First-principles data

Formula; Symmetry; Case; Functional; Calculated gap between filled and empty levels [eV]
ordered In0.25Al0.25Ga0.5Sb; Pmm2, #25; cadmium incorporated on the aluminum sublattice, 1/4 substitution; PBE; 0.000